Calculated properties

When Ti-substituted Pca2₁ Hf0.5Zr0.5O2, 6.25% of cation sites ((111) film, -3% biaxial strain, Hf15Zr15Ti2O64 SQS cell, homogeneous polarization switching with polar and spacer layers interchanged) is calculated with GGA-PBEsol (remark: the same calculation in r2SCAN+rVV10 missed its lab check; real films switch at far lower fields), the E_c,int from the path's maximum slope, forward direction is 10.9 MV/cm and the theoretical intrinsic coercivity from the steepest slope of the polarization-reversal path, backward is 10.8 MV/cm. We ran GGA-PBEsol on polar orthorhombic (Pca21) HfO2 with Sc on 6.25% of the cation sites, compensating vacancies on 1.56% of the O sites and uncompensated vacancies on 3.12% of the O sites (stress-free, one quasi-random Hf30Sc2O61 cell, uniform polarization reversal with oxygen crossing the cation planes, through Pbcm) (remark: the same calculation in r2SCAN+rVV10 missed its lab check; real films switch at far lower fields) and found that its E_c,int from the path's maximum slope, forward direction is 17.6 MV/cm and its theoretical intrinsic coercivity from the steepest slope of the polarization-reversal path, backward is 17.1 MV/cm. We ran GGA-PBEsol on polar orthorhombic (Pca2_1) ZrO2, Ge on 6.25% of cation sites, uncompensated O vacancies on 1.56% of O sites (stress-free, one Zr30Ge2O63 SQS, homogeneous ferroelectric reversal along the tetragonal-mediated path) (remark: the same calculation in r2SCAN+rVV10 missed its lab check; real films switch at far lower fields) and found that its E_c,int from the path's maximum slope, forward direction is 8.7 MV/cm and its theoretical intrinsic coercivity from the steepest slope of the polarization-reversal path, backward is 7.9 MV/cm. When Mg-substituted wurtzite ZnO (66.7% cation-site substitution) (σ = 0, Mg32Zn16O48 SQS (one configuration), homogeneous P reversal, wurtzite → h-BN-like → inverted wurtzite) is calculated with r²SCAN+rVV10 (remark: this method missed its lab check; the path passes a structure below both polar states; real films switch at far lower fields), the E_c,int from the path's maximum slope, forward direction is 10.7 MV/cm and the theoretical intrinsic coercivity from the steepest slope of the polarization-reversal path, backward is 10.7 MV/cm. When Ce-substituted Pca2₁ Hf0.5Zr0.5O2, 3.12% of cation sites (stress-free, single Zr16Hf15CeO64 special quasirandom structure, collective polarization reversal through the Pbcm intermediate with oxygen crossing the cation planes) is calculated with DFT-LDA (remark: the same calculation in r2SCAN+rVV10 missed its lab check; real films switch at far lower fields), the E_c,int from the path's maximum slope, forward direction is 15.8 MV/cm and the theoretical intrinsic coercivity from the steepest slope of the polarization-reversal path, backward is 15.7 MV/cm. When polar orthorhombic (Pca21) HfO2 with Ba on 3.12% of the cation sites and compensating vacancies on 1.56% of the O sites ((111) film at -1% biaxial strain, one quasi-random Hf31BaO63 cell, uniform polarization reversal with oxygen crossing the cation planes, through Pbcm) is calculated with DFT-LDA (remark: the same calculation in r2SCAN+rVV10 missed its lab check; real films switch at far lower fields), the E_c,int from the path's maximum slope, forward direction is 20.0 MV/cm and the theoretical intrinsic coercivity from the steepest slope of the polarization-reversal path, backward is 22.6 MV/cm. We ran r²SCAN+rVV10 on polar orthorhombic (Pca21) ZrO2 with Ca on 3.12% of the cation sites and compensating vacancies on 1.56% of the O sites ((111) film at +2% biaxial strain, one quasi-random Zr31CaO63 cell, uniform polarization reversal with oxygen crossing the cation planes, through Pbcm) (remark: this method missed its lab check; real films switch at far lower fields) and found that its E_c,int from the path's maximum slope, forward direction is 15.8 MV/cm and its theoretical intrinsic coercivity from the steepest slope of the polarization-reversal path, backward is 14.6 MV/cm. We ran r2SCAN meta-GGA on Hf0.5Zr0.5O2:Mg (Pca2₁, 3.12% cation-site substitution, 1.56% of O sites vacant for charge balance) ((001) film, +2% biaxial strain, Zr16Hf15MgO63 SQS cell, homogeneous polarization switching with polar and spacer layers interchanged) (remark: the same calculation in r2SCAN+rVV10 missed its lab check; real films switch at far lower fields) and found that its E_c,int from the path's maximum slope, forward direction is 35.6 MV/cm and its theoretical intrinsic coercivity from the steepest slope of the polarization-reversal path, backward is 25.3 MV/cm. We ran r2SCAN meta-GGA on Sc- and Ta-codoped o-HfO2 (Pca2₁), Sc at 6.25% and Ta at 6.25% of the cation sublattice (stress-free cell, one SQS of composition Hf28Sc2Ta2O64, uniform +P to -P reversal, polar ↔ spacer layers) (remark: the same calculation in r2SCAN+rVV10 missed its lab check; real films switch at far lower fields) and found that its E_c,int from the path's maximum slope, forward direction is 20.4 MV/cm and its theoretical intrinsic coercivity from the steepest slope of the polarization-reversal path, backward is 19.7 MV/cm. When polar orthorhombic (Pca21) HfO2 ((001) film at -3% biaxial strain, uniform polarization reversal with the polar and spacer layers swapping roles) is calculated with r2SCAN meta-GGA (remark: the same calculation in r2SCAN+rVV10 missed its lab check; real films switch at far lower fields), the E_c,int from the path's maximum slope, forward direction is 21.8 MV/cm and the theoretical intrinsic coercivity from the steepest slope of the polarization-reversal path, backward is 22.1 MV/cm. When wurtzite GaN with 2.08% Mg on the cation sublattice and 2.08% O on the anion sublattice (σ = 0, Ga47MgN47O SQS (one configuration), homogeneous P reversal, wurtzite → h-BN-like → inverted wurtzite) is calculated with DFT-LDA (remark: the same calculation in r2SCAN+rVV10 missed its lab check; real films switch at far lower fields), the E_c,int from the path's maximum slope, forward direction is 40.6 MV/cm and the theoretical intrinsic coercivity from the steepest slope of the polarization-reversal path, backward is 40.5 MV/cm. We ran r²SCAN+rVV10 on Ge-substituted Pca2₁ ZrO2, 6.25% of cation sites (ε = -3% (biaxial), (001) film, Zr30Ge2O64 SQS supercell, uniform P reversal, oxygen moving across the cation planes via a Pbcm structure) (remark: this method missed its lab check; real films switch at far lower fields) and found that its E_c,int from the path's maximum slope, forward direction is 10.8 MV/cm and its theoretical intrinsic coercivity from the steepest slope of the polarization-reversal path, backward is 10.8 MV/cm. We ran GGA-PBEsol on polar orthorhombic (Pca21) HfO2 with Sr on 3.12% of the cation sites and compensating vacancies on 1.56% of the O sites ((111) film at -1% biaxial strain, one quasi-random Hf31SrO63 cell, uniform polarization reversal with the polar and spacer layers swapping roles) (remark: the same calculation in r2SCAN+rVV10 missed its lab check; real films switch at far lower fields) and found that its E_c,int from the path's maximum slope, forward direction is 14.2 MV/cm and its theoretical intrinsic coercivity from the steepest slope of the polarization-reversal path, backward is 11.7 MV/cm. We ran r2SCAN meta-GGA on Y-substituted wurtzite AlN (4.17% cation-site substitution) (σ = 0, Al46Y2N48 SQS (one configuration), homogeneous P reversal, wurtzite → h-BN-like → inverted wurtzite) (remark: the same calculation in r2SCAN+rVV10 missed its lab check; real films switch at far lower fields) and found that its E_c,int from the path's maximum slope, forward direction is 31.1 MV/cm and its theoretical intrinsic coercivity from the steepest slope of the polarization-reversal path, backward is 31.0 MV/cm. We ran GGA-PBEsol on Y-substituted wurtzite Al0.67Sc0.33N (8.33% cation-site substitution) (biaxially strained (-2%) (0001) film, single Al28Sc16Y4N48 SQS, coherent polarization reversal through the layered hexagonal phase) (remark: the same calculation in r2SCAN+rVV10 missed its lab check; real films switch at far lower fields) and found that its E_c,int from the path's maximum slope, forward direction is 52.7 MV/cm and its theoretical intrinsic coercivity from the steepest slope of the polarization-reversal path, backward is 49.0 MV/cm. We ran GGA-PBEsol on Hf0.5Zr0.5O2:Sc (Pca2₁, 12.5% cation-site substitution, 3.12% of O sites vacant for charge balance) (stress-free cell, one SQS of composition Hf14Zr14Sc4O62, uniform +P to -P reversal, polar ↔ spacer layers) (remark: the same calculation in r2SCAN+rVV10 missed its lab check; real films switch at far lower fields) and found that its E_c,int from the path's maximum slope, forward direction is 7.3 MV/cm and its theoretical intrinsic coercivity from the steepest slope of the polarization-reversal path, backward is 3.4 MV/cm.